DFT results

Compound  System  Method  Remark  Result
amorphous In-Ga-Zn oxide (In:Ga:Zn = 1:2:1)  Zn atom (neighbours O at 1.92, 1.94, 2.05 and 2.23 Å; nearest metal Zn at 2.90 Å; 2.14 Å from the defect) at an O vacancy (charge +1; the missing O was bonded to 1 In, 1 Ga and 1 Zn; nearest metals Ga at 1.9 Å, In at 2.1 Å, Zn at 2.1 Å, Zn at 3.4 Å and Ga at 3.5 Å)  HSE06 on r²SCAN geometries  a learned potential made the glass; this form is never the stable one in HSE06  net s spin on the atom (in its PAW sphere) 0.006 electrons; net p spin on the atom (in its PAW sphere) 0.007 electrons; net d spin on the atom (in its PAW sphere) 0.004 electrons
amorphous In-Ga-Zn oxide (In:Ga:Zn = 2:3:1)  O atom (neighbours Zn at 1.98 Å (which has 4 O), In at 2.08 Å (4 O), Ga at 2.20 Å (4 O), In at 2.39 Å (6 O); 1.7 Å from the defect) at an O vacancy holding one H (charge 0; as H on metal; the missing O was bonded to 2 In and 2 Ga; nearest metals In at 1.7 Å, Zn at 1.8 Å, Ga at 2.2 Å, Ga at 3.2 Å and Ga at 3.6 Å)  LAK on r²SCAN geometries  a learned potential made the glass; it may ionize in a larger cell; this form is never the stable one in HSE06  net s spin on the atom (in its PAW sphere) 0.006 electrons; net p spin on the atom (in its PAW sphere) 0.095 electrons
amorphous phase of InGaZnO4 (270 K/ps quench)  O atom (neighbours Ga at 1.85 Å (which has 4 O), Zn at 1.92 Å (4 O), In at 2.09 Å (4 O); 2.61 Å from the defect) at an O vacancy (charge +1; the missing O was bonded to 2 In and 2 Zn; nearest metals Zn at 1.9 Å, In at 2.2 Å, In at 2.3 Å, Zn at 2.5 Å and Zn at 3.2 Å)  r2SCAN meta-GGA  a learned potential made the glass; this form is never the stable one in HSE06  net s spin on the atom (in its PAW sphere) 0.009 electrons; net p spin on the atom (in its PAW sphere) 0.038 electrons
amorphous In-Ga-Zn-O (In:Ga:Zn = 3:1:1)  Zn atom (neighbours O at 1.90, 1.92, 2.07 and 2.11 Å; nearest metal In at 3.08 Å; 4.74 Å from the defect) at an O vacancy holding two H (charge +1; as two H on metals; the missing O was bonded to 1 In and 3 Zn; nearest metals Zn at 2.0 Å, Zn at 2.1 Å, In at 2.2 Å, Zn at 2.8 Å and Zn at 3.3 Å)  r2SCAN meta-GGA  a learned potential made the glass; the structure isn't a minimum in HSE06; this form is never the stable one in HSE06  net s spin on the atom (in its PAW sphere) -0.002 electrons; net p spin on the atom (in its PAW sphere) 0.002 electrons; net d spin on the atom (in its PAW sphere) 0.011 electrons
amorphous In-Ga-Zn-O (In:Ga:Zn = 3:2:1)  In atom (neighbours O at 2.10, 2.11, 2.12, 2.14 and 2.23 Å; nearest metal Ga at 3.05 Å; 2.47 Å from the defect) at interstitial H (charge 0; as H on metal; nearest metals Ga at 1.9 Å, In at 2.4 Å, In at 2.5 Å, In at 2.6 Å and Ga at 2.9 Å)  HSE06 on r²SCAN geometries  a learned potential made the glass; this form is never the stable one in HSE06  net s spin on the atom (in its PAW sphere) -0.005 electrons; net p spin on the atom (in its PAW sphere) -0.004 electrons; net d spin on the atom (in its PAW sphere) 0.001 electrons
amorphous In-Ga-Zn-O (In:Ga:Zn = 1:4:1)  Ga atom (neighbours O at 1.84, 1.86, 1.86 and 1.87 Å; nearest metal Ga at 3.06 Å; 4.41 Å from the defect) at an O vacancy (charge +1; the missing O was bonded to 1 In and 2 Ga; nearest metals In at 1.6 Å, Ga at 2.6 Å, Ga at 3.1 Å, Zn at 3.3 Å and Ga at 3.4 Å)  LAK on r²SCAN geometries  a learned potential made the glass; this form is never the stable one in HSE06  net s spin on the atom (in its PAW sphere) 0.002 electrons; net p spin on the atom (in its PAW sphere) 0.001 electrons; net d spin on the atom (in its PAW sphere) 0.001 electrons
amorphous indium-gallium oxide (1:2 In:Ga)  O atom (neighbours Ga at 1.82 Å (which has 3 O), Ga at 1.92 Å (4 O), In at 2.11 Å (6 O); 3.21 Å from the defect) at an O vacancy (charge +1; the missing O was bonded to 3 Ga; nearest metals Ga at 2.0 Å, Ga at 2.1 Å, Ga at 2.4 Å, Ga at 2.8 Å and Ga at 3.3 Å)  HSE06 on r²SCAN geometries  a learned potential made the glass; this form is never the stable one in HSE06  net s spin on the atom (in its PAW sphere) 0.004 electrons; net p spin on the atom (in its PAW sphere) 0.039 electrons
amorphous In-Ga-Zn-O (In:Ga:Zn = 1:1:2)  O atom (neighbours Ga at 1.87 Å (which has 3 O), Zn at 1.95 Å (4 O), Zn at 2.07 Å (4 O), In at 2.31 Å (6 O); 3.16 Å from the defect) at an O vacancy (charge +1; the missing O was bonded to 1 Ga and 2 Zn; nearest metals Ga at 1.8 Å, Zn at 2.0 Å, Zn at 2.4 Å, Zn at 3.5 Å and Zn at 3.7 Å)  HSE06 on r²SCAN geometries  a learned potential made the glass; this form is never the stable one in HSE06  net s spin on the atom (in its PAW sphere) 0.005 electrons; net p spin on the atom (in its PAW sphere) 0.049 electrons
amorphous In-Ga-Zn oxide (In:Ga:Zn = 2:1:3)  Zn atom (neighbours O at 1.94, 1.99 and 2.01 Å; H at 1.70 Å; nearest metal Zn at 2.90 Å; 1.7 Å from the defect) at interstitial H (charge 0; as H on metal; nearest metals Zn at 1.7 Å, Zn at 1.7 Å, Zn at 2.6 Å, Zn at 2.8 Å and Zn at 3.1 Å)  r2SCAN meta-GGA  a learned potential made the glass; this form is never the stable one in HSE06  net s spin on the atom (in its PAW sphere) -0.007 electrons; net p spin on the atom (in its PAW sphere) 0.011 electrons; net d spin on the atom (in its PAW sphere) 0.043 electrons
amorphous gallium-zinc oxide (2:1 Ga:Zn)  Ga atom (neighbours O at 1.83, 1.85, 1.85 and 1.89 Å; nearest metal Ga at 3.13 Å; 4.19 Å from the defect) at an O vacancy (charge +1; the missing O was bonded to 3 Ga; nearest metals Ga at 1.8 Å, Ga at 1.8 Å, Ga at 2.6 Å, Ga at 3.5 Å and Ga at 3.5 Å)  HSE06 on r²SCAN geometries  a learned potential made the glass; this form is never the stable one in HSE06  net s spin on the atom (in its PAW sphere) 0.002 electrons; net p spin on the atom (in its PAW sphere) 0.001 electrons; net d spin on the atom (in its PAW sphere) 0.001 electrons
amorphous In-Ga-Zn-O (In:Ga:Zn = 1:3:6)  O atom (neighbours Ga at 1.85 Å (which has 4 O), Ga at 1.86 Å (3 O), Zn at 1.89 Å (4 O); 3.05 Å from the defect) at an O vacancy holding one H (charge 0; as H on metal; the missing O was bonded to 2 Ga and 2 Zn; nearest metals Zn at 1.8 Å, Zn at 2.2 Å, Ga at 2.7 Å, Ga at 3.1 Å and Ga at 3.4 Å)  HSE06 on r²SCAN geometries  a learned potential made the glass; this form is never the stable one in HSE06  net s spin on the atom (in its PAW sphere) 0.010 electrons; net p spin on the atom (in its PAW sphere) 0.058 electrons
amorphous indium-zinc oxide (1:3 In:Zn)  In atom (neighbours O at 2.09, 2.13, 2.16, 2.17 and 2.29 Å; nearest metal Zn at 3.00 Å; 2.59 Å from the defect) at an O vacancy (charge +1; the missing O was bonded to 1 In and 3 Zn; nearest metals Zn at 1.8 Å, Zn at 2.0 Å, Zn at 2.4 Å, In at 2.6 Å and Zn at 3.1 Å)  r2SCAN meta-GGA  a learned potential made the glass; it may ionize in a larger cell; this form is never the stable one in HSE06  net s spin on the atom (in its PAW sphere) 0.003 electrons; net p spin on the atom (in its PAW sphere) 0.000 electrons; net d spin on the atom (in its PAW sphere) 0.002 electrons
amorphous In-Ga-Zn-O (In:Ga:Zn = 2:1:2)  In atom (neighbours O at 2.04, 2.13, 2.14, 2.17 and 2.33 Å; nearest metal Ga at 3.22 Å; 5.02 Å from the defect) at an O vacancy (charge +1; the missing O was bonded to 1 In and 2 Ga; nearest metals Ga at 1.7 Å, Ga at 1.9 Å, In at 2.6 Å, Ga at 3.1 Å and Zn at 3.4 Å)  LAK on r²SCAN geometries  a learned potential made the glass; this form is never the stable one in HSE06  net s spin on the atom (in its PAW sphere) 0.002 electrons; net p spin on the atom (in its PAW sphere) 0.003 electrons; net d spin on the atom (in its PAW sphere) 0.001 electrons
amorphous indium-zinc oxide (1:1 In:Zn)  Zn atom (neighbours O at 1.97, 1.97, 2.03 and 2.09 Å; H at 1.82 Å; nearest metal In at 2.90 Å; 1.82 Å from the defect) at interstitial H (charge 0; as H on metal; nearest metals Zn at 1.8 Å, Zn at 1.8 Å, Zn at 2.9 Å, Zn at 3.1 Å and In at 3.6 Å)  LAK on r²SCAN geometries  a learned potential made the glass; this form is never the stable one in HSE06  net s spin on the atom (in its PAW sphere) -0.011 electrons; net p spin on the atom (in its PAW sphere) -0.006 electrons; net d spin on the atom (in its PAW sphere) 0.064 electrons
amorphous In-Ga-Zn-O (In:Ga:Zn = 3:1:2)  In atom (neighbours O at 2.07, 2.11, 2.15, 2.19, 2.28 and 2.54 Å; nearest metal Ga at 3.12 Å; 5.23 Å from the defect) at an O vacancy (charge +1; the missing O was bonded to 3 In; nearest metals In at 2.1 Å, In at 2.3 Å, In at 3.0 Å, Zn at 3.4 Å and Zn at 3.4 Å)  LAK on r²SCAN geometries  a learned potential made the glass; it may ionize in a larger cell; this form is never the stable one in HSE06  net s spin on the atom (in its PAW sphere) 0.003 electrons; net p spin on the atom (in its PAW sphere) 0.000 electrons; net d spin on the atom (in its PAW sphere) 0.000 electrons
amorphous In-Ga-Zn-O (In:Ga:Zn = 2:1:1)  In atom (neighbours O at 2.04, 2.10, 2.11 and 2.18 Å; nearest metal Zn at 2.92 Å; 2.57 Å from the defect) at an O vacancy (charge +1; the missing O was bonded to 3 In and 1 Zn; nearest metals In at 2.1 Å, Zn at 2.2 Å, In at 2.2 Å, In at 2.6 Å and Ga at 3.3 Å)  r2SCAN meta-GGA  a learned potential made the glass; it may ionize in a larger cell; this form is never the stable one in HSE06  net s spin on the atom (in its PAW sphere) 0.008 electrons; net p spin on the atom (in its PAW sphere) 0.001 electrons; net d spin on the atom (in its PAW sphere) 0.000 electrons